Computed values

* CuGe₂P₃ (#44): HSE06 + spin-orbit coupling CBM effective mass 0.20 m_0
* RbMnICl₂ (#11): r²SCAN+U+rVV10 CBM effective mass 9.40 m_0